At the DFT-r2SCAN level, monoclinic Ga1 In1 Pt2 [P2₁/m] shows a density of 13.04 g/cm³, an energy above competing phases of -16 meV/atom, a cohesive energy of 4.83 eV/atom and a states at Fermi level of 0.24 per eV per atom. At the r2SCAN+rVV10 level, monoclinic In1 Se2 [C2/m] shows a volume of 26.2 Å³/atom. At the DFT-r2SCAN level, tetragonal Ag2 Ge1 Mg1 S4 (110) [I4̄] shows a surface energy of 0.62 J/m2. At the DFT-r2SCAN level, tetragonal Ga1 S4 Sc8 [I4/m] shows a formation energy of -1.33 eV/atom. According to PBEsol, Reuss's bound at 300 K, hexagonal Al1 Sc2 [P6₃/mmc] has a Reuss bulk modulus at 300 K by PBEsol of 71.0 GPa. At the DFT-r2SCAN level, tetragonal Hg1 Te4 Zn3 [I4̄2m] (temperature: 300) shows a lattice thermal conductivity in its best direction at 300 K by the Boltzmann equation in r2SCAN of 2.87 W/(m K), a mean lattice thermal conductivity with one isotope of each element at 300 K by the Boltzmann equation in r2SCAN of 2.83 W/(m K), a share of the heat-carrying phonons' scattering that is by four-phonon collisions at 300 K by the Boltzmann equation in r2SCAN of 22.5 %, a free path beyond which half of the heat is carried at 300 K by the Boltzmann equation in r2SCAN of 63.8 nm, a lattice thermal conductivity along a at 300 K by the Boltzmann equation in r2SCAN of 2.87 W/(m K) and a lattice thermal conductivity along b at 300 K by the Boltzmann equation in r2SCAN of 2.87 W/(m K). According to DFT-r2SCAN, TaFeB3 [Cmcm] has a largest atomic moment of 1.70 μB, a magnetisation of 0.00 T, a size of the spin polarisation at Fermi level of 0.00 % and a lead of parallel spins over the best other order of -61 meV per magnetic atom. According to DFT-r2SCAN, tetragonal B2 Co2 N3 Y3 [I4/mmm] has a resistivity at 300 K of a square wire 8 nm wide in r2SCAN, with any correction for spin-orbit coupling of 53.5 μΩ cm, a Drude lifetime of the electrons at 300 K in r2SCAN, with any correction for spin-orbit coupling of 43.0 fs, a phonon-limited resistivity at 77 K by Ziman's formula in r2SCAN, with any correction for spin-orbit coupling of 1.50 μΩ cm, a plasma energy in r2SCAN, with any correction for spin-orbit coupling of 2.21 eV, a rise of the phonon-limited resistivity with temperature at 300 K in r2SCAN, with any correction for spin-orbit coupling of 0.454 % per K and a ratio of the highest to the lowest resistivity by direction in r2SCAN, with any correction for spin-orbit coupling of 1.88. According to HSE06, with r2SCAN's spin-orbit correction, rhombohedral Bi3 O6 Y1 [R3̄] has a calculated band gap in the photodiode of 3.25 eV. At the DFT-r2SCAN level, the (100) surface of Ti3AlN [Pm-3m] shows a surface energy of 1.80 J/m2. At the r2SCAN+rVV10 level, CdAlBiTe [Pca21] shows a formation energy of -0.24 eV/atom. According to DFT-r2SCAN, monoclinic Ag2 Ga1 In1 O4 (010) [C2/m] has a surface energy of 0.95 J/m2.